According to PBE, a (110) slab of Heusler Co2MnSi (5.8 Å slab) (remark: doubtful: it includes the strain energy of another functional's geometry) has an E_surf of 2.10 J/m^2.
According to r²SCAN, a (100) slab of TiGeSi in C2/c (4.2 Å slab) has an E_surf of 1.37 J/m^2.
According to PBEsol, a (11-20) slab of GaTlZnO4 in R3m (8.5 Å slab) has an E_surf of 0.89 J/m^2.
According to PBE+D3(BJ), a (11-20) slab of AgLaO2 in P6_3/mmc (5.8 Å slab) (remark: doubtful: it includes the strain energy of another functional's geometry) has an E_surf of 1.03 J/m^2.
According to MACE-MPA-0 (machine-learned potential), a (001) slab of tetragonal CsO2 (10.7 Å slab) has an E_surf of 0.16 J/m^2.
According to PBEsol, the (110) surface of rutile TiO2 in P42/mnm (9.6 Å film) (remark: doubtful: it includes the strain energy of another functional's geometry) has an E_surf of 0.86 J/m^2. In experiments on TiO2 (rutile, P42/mnm), the mean surface energy is 2.2 J/m² (anhydrous surface).
According to PBE, a (110) slab of γ-AlTi (6.0 Å slab) has an E_surf of 1.70 J/m^2.
According to PBEsol, a (11-20) slab of AuPd in R-3m (8.5 Å slab) has an E_surf of 1.66 J/m^2.
According to PET-MAD-S 1.6 (machine-learned potential), a (0001) slab of beta-Si3N4 (7.3 Å slab) has an E_surf of 3.00 J/m^2. Experimentally, Si3N4 (phase not stated) has a mean surface energy of 1.8 J/m² (powder, clean, not oxidised).
According to PBEsol, the (010) surface of Sc2Pt3Si2 in Pbam (4.3 Å film) has an E_surf of 1.96 J/m^2.
At the MACE-MPA-0 (machine-learned potential) level, the (11-20) surface of AgCuAl3 in P3m1 (4.2 Å film) shows an E_surf of 0.80 J/m^2.
According to PBE, a (110) slab of ZrHfCN in P4/mmm (4.6 Å slab) has an E_surf of 1.61 J/m^2.
At the PBE+U level, the (11-20) surface of O2-LiCoO2 in P63mc (5.6 Å film) (remark: doubtful: it includes the strain energy of another functional's geometry) shows an E_surf of 2.34 J/m^2.
At the PBEsol level, the (010) surface of Ag2Se in Cmcm (7.8 Å film) shows an E_surf of 0.22 J/m^2.
According to PBEsol+D3, a (110) slab of zinc-blende GaP (11.5 Å slab) has an E_surf of 1.05 J/m^2. When it is measured, the surface energy is 1.9 J/m² (zinc-blende, (110) face).
According to PBEsol, a (010) slab of W6Ta in Fmmm (11.2 Å slab) has an E_surf of 3.47 J/m^2.